DFT results

Within RPBE//r2SCAN+rVV10, the reaction Ga* + F* + C2H6(g) → Ga(C2H5)* + HF(g) at a top Ga atom (originally bonded to 3 F and 2 O) on fluorinated β-Ga2O3 (010) surface with an F coverage of 11.6 nm⁻² (1.37 nm² supercell) (remark: not checked against measurements; the surface is metastable, as it has a lower form) is found to have a ΔE of ligand uptake of 0.69 eV.
Within ωB97M-V//r2SCAN+rVV10, the reaction Al* + F* + SiBr4(g) → AlBr* + SiFBr3(g) at a top Al atom (originally bonded to 3 O and 3 F) on fluorinated α-phase Al2O3(0001) with 15.3 F per square nanometre (1.37 nm² supercell) (remark: not checked against measurements) is found to have a ΔE of ligand uptake of 0.80 eV.
Within r2SCAN+rVV10, the reaction Hf(acnac)2* + Hacnac(g) → Hf(acnac)3* + H* (on O) (acnac = 4-iminopent-2-en-2-olate) at a top Hf atom (originally bonded to 6 O) on unmodified (-111) face of monoclinic-phase HfO2 (1.31 nm² supercell) (remark: not checked against measurements; a state may be metastable; crowded by its periodic images; the last uptake includes an O atom's return to its site) is found to have a ΔE of ligand uptake of -0.70 eV.
The reaction La(OCH3)* + F* + CH3OH(g) → La(OCH3)2* + HF(g) at a top La atom (originally bonded to 9 F) on LaF3(0001) (1.33 nm² supercell) was studied in HSE06-D3(BJ)//r2SCAN+rVV10 (remark: not checked against measurements), where its ΔE of ligand uptake equals 0.45 eV.
Within rev-vdW-DF2//r2SCAN+rVV10, the reaction In(HCOO)2* + F* + HCOOH(g) → In(HCOO)3* + HF(g) at a top In atom (originally bonded to 6 F) on InF3(01-12) (1.17 nm² supercell) (remark: not checked against measurements; a state may be metastable) is found to have a ΔE of ligand uptake of 0.13 eV.
Within r2SCAN+rVV10, the reaction AlI2* + F* + HI(g) → AlI3* + HF(g) at a top Al atom (originally bonded to 4 F and 2 O) on amorphous AlOF model (1.39 nm² supercell with the surface rebuilt) (remark: not checked against measurements; a state may be metastable; one site of one small amorphous model) is found to have a ΔE of ligand uptake of 1.65 eV.
Within HSE06-D3(BJ)//r2SCAN+rVV10, the reaction Zr* + F* + SiI4(g) → ZrI* + SiFI3(g) at a top Zr atom (originally bonded to 6 F) on (-111) surface of β-ZrF4 (1.80 nm² supercell) (remark: not checked against measurements) is found to have a ΔE of ligand uptake of -0.11 eV.
Within ωB97M-V//r2SCAN+rVV10, the reaction Zn* + N2H4(g) → Zn(N2H4)* at a top Zn atom (originally bonded to 4 F and 1 O) on fluorinated ZnO(10-10) in the wurtzite structure, 11.9×10¹⁴ F/cm² (1.34 nm² supercell) (remark: not checked against measurements; the surface is metastable, as it has a lower form) is found to have a ΔE of ligand uptake of -1.46 eV.
Within HSE06-D3(BJ)//r2SCAN+rVV10, the reaction Ga* + F* + CH4(g) → Ga(CH3)* + HF(g) at a top Ga atom (originally bonded to 6 F) on six-coordinated surface site of GaF3(01-12) (2.01 nm² supercell) (remark: not checked against measurements; a state may be metastable) is found to have a ΔE of ligand uptake of 0.73 eV.
The reaction Al(CH3)* + F* + Al(CH3)3(g) → Al(CH3)2* + AlF(CH3)2(g) at the added Al atom (originally bonded to 5 F) on α-AlF3(01-12) plus one AlF3 unit (1.92 nm² supercell) was studied in r2SCAN+rVV10 (remark: not checked against measurements), where its ΔE of ligand uptake equals 0.34 eV.
Within rev-vdW-DF2//r2SCAN+rVV10, the reaction Hf* + F* + SiI4(g) → HfI* + SiFI3(g) at the added Hf atom (originally bonded to 6 F) on HfF4(100) with a single extra HfF4 formula unit (1.52 nm² supercell) (remark: not checked against measurements) is found to have a ΔE of ligand uptake of -0.14 eV.
The reaction Ni* + Cl* + H2O(g) → Ni(OH)* + HCl(g) at a top Ni atom (originally bonded to 5 Cl) on NiCl2(10-14) (1.44 nm² supercell) was studied in HSE06-D3(BJ)//r2SCAN+rVV10 (remark: not checked against measurements), where its ΔE of ligand uptake equals 0.41 eV.
Within ωB97M-V//r2SCAN+rVV10, the reaction Hf(CH3)2* + Cl* + CH4(g) → Hf(CH3)3* + HCl(g) at a top Hf atom (originally bonded to 4 O and 3 Cl) on Cl-terminated m-HfO2(-111) (9.2 Cl nm⁻²) (1.31 nm² supercell) (remark: not checked against measurements; includes the strain of a crowded layer; may include a rearrangement of the surface) is found to have a ΔE of ligand uptake of 2.35 eV.
The reaction Mg(PEt3)* + PEt3(g) → Mg(PEt3)2* at a top Mg atom (originally bonded to 5 Cl) on MgCl2(10-14) (1.56 nm² cell) was studied in RPBE//r2SCAN+rVV10 (remark: not checked against measurements; a state may be metastable), where its ΔE of ligand uptake equals 1.10 eV.
Within HSE06-D3(BJ)//r2SCAN+rVV10, the reaction Si* + F* + HCOOH(g) → Si(HCOO)* + HF(g) at a top Si atom (originally bonded to 3 O and 1 F) on SiO2(101) (α-cristobalite) with 4.9 F nm⁻² (1.63 nm² supercell) (remark: not checked against measurements) is found to have a ΔE of ligand uptake of 0.52 eV.
The reaction Ni* + F* + Al(CH3)3(g) → Ni(CH3)* + AlF(CH3)2(g) at a top Ni atom (originally bonded to 5 F) on NiF2(110) (1.20 nm² supercell) was studied in rev-vdW-DF2//r2SCAN+rVV10 (remark: not checked against measurements), where its ΔE of ligand uptake equals -0.27 eV.
Within rev-vdW-DF2//r2SCAN+rVV10, the reaction HfI2* + F* + SiI4(g) → HfI3* + SiFI3(g) at a top Hf atom (originally bonded to 6 F) on HfF4(100) (1.52 nm² supercell) (remark: not checked against measurements; a state may be metastable) is found to have a ΔE of ligand uptake of 0.49 eV.
Within ωB97M-V//r2SCAN+rVV10, the reaction Mn(hfac)* + Cl* + Hhfac(g) → Mn(hfac)2* + HCl(g) at a top Mn atom (originally bonded to 5 Cl) on MnCl2(10-14) (1.58 nm² supercell) (remark: not checked against measurements) is found to have a ΔE of ligand uptake of -0.04 eV.
Within r2SCAN+rVV10, the reaction LaCl3* + PEt3(g) → LaCl3(PEt3)* at a top La atom (originally bonded to 6 O) on bare hexagonal La2O3(0001) (1.20 nm² cell) (remark: not checked against measurements; a state may be metastable) is found to have a ΔE of ligand uptake of -0.60 eV.
Within r2SCAN+rVV10, the reaction Sn* + F* + HNMe2(g) → Sn(NMe2)* + HF(g) at a top Sn atom (originally bonded to 6 F) on SnF4(001) (1.65 nm² cell) (remark: not checked against measurements) is found to have a ΔE of ligand uptake of 0.02 eV.
Within HSE06-D3(BJ)//r2SCAN+rVV10, the reaction Ga* + Cl* + Hhfac(g) → Ga(hfac)* + HCl(g) at a top Ga atom (originally bonded to 3 N and 2 Cl) on GaN(0001), with three Cl for every four top Ga atoms (1.05 nm² cell) (remark: not checked against measurements; the polar slab has an unscreened field) is found to have a ΔE of ligand uptake of 0.47 eV.
Within HSE06-D3(BJ)//r2SCAN+rVV10, the reaction Sn(acac)3* + F* + Sn(acac)2(g) → Sn(acac)4* + SnF(acac)(g) at a top Sn atom (originally bonded to 5 O and 1 F) on fluorinated rutile SnO2(110), with 9.3 F per nm² (1.29 nm² cell) (remark: not checked against measurements; a state may be metastable; crowded by its periodic images; sensitive to the slab's thickness) is found to have a ΔE of ligand uptake of 1.01 eV.
The reaction Sr* + F* + CH4(g) → Sr(CH3)* + HF(g) at a top Sr atom (originally bonded to 7 F) on SrF2(111) (1.29 nm² supercell) was studied in rev-vdW-DF2//r2SCAN+rVV10 (remark: not checked against measurements), where its ΔE of ligand uptake equals 3.15 eV.
The reaction Co(CO)2* + CO(g) → Co(CO)3* at the added Co atom (originally bonded to 3 Co) on Co(0001) (one adatom) (1.31 nm² supercell) was studied in r2SCAN+rVV10 (remark: not checked against measurements; a state may be metastable), where its ΔE of ligand uptake equals -1.18 eV.
Within HSE06-D3(BJ)//r2SCAN+rVV10, the reaction Zr* + F* + SiCl4(g) → ZrCl* + SiFCl3(g) at a top Zr atom (originally bonded to already come out onto the surface, 6.4 Å from its site, and has 6 F) on fluorinated m-ZrO2(-111) with 18.0 F/nm² (1.33 nm² supercell with the surface rebuilt) (remark: not checked against measurements; the surface has many rebuilt forms, and lower ones may exist; the surface is metastable, as it has a lower form) is found to have a ΔE of ligand uptake of -0.29 eV.
The reaction In* + iPrOH(g) → In(OiPr)* + H* (on O) at a top In atom (originally bonded to 5 O) on clean In2O3(111), bixbyite (D5_3) structure (1.78 nm² supercell) was studied in RPBE//r2SCAN+rVV10 (remark: not checked against measurements; a state may be metastable), where its ΔE of ligand uptake equals 0.17 eV.
Within HSE06-D3(BJ)//r2SCAN+rVV10, the reaction Cu* + Cl* + HCOOH(g) → Cu(HCOO)* + HCl(g) at a top Cu atom (originally bonded to 4 Cl) on CuCl2(001) (1.67 nm² supercell) (remark: not checked against measurements; a lower magnetic state may exist) is found to have a ΔE of ligand uptake of 0.74 eV.
Within RPBE//r2SCAN+rVV10, the reaction Mo* + Hacac(g) → Mo(acac)* + 0.5 H2(g) at the added Mo atom (originally bonded to 4 Mo) on Mo(110) with an adatom (1.75 nm² cell) (remark: not checked against measurements; a state may be metastable) is found to have a ΔE of ligand uptake of -0.55 eV.
Within rev-vdW-DF2//r2SCAN+rVV10, the reaction Cu* + Hhfac(g) → Cu(hfac)* + H* (on O) at a top Cu atom (originally bonded to 3 O) on clean CuO(111) slab (1.39 nm² supercell) (remark: not checked against measurements; its electronic state is in doubt; r2SCAN+rVV10 distorts this crystal's cell) is found to have a ΔE of ligand uptake of -1.44 eV.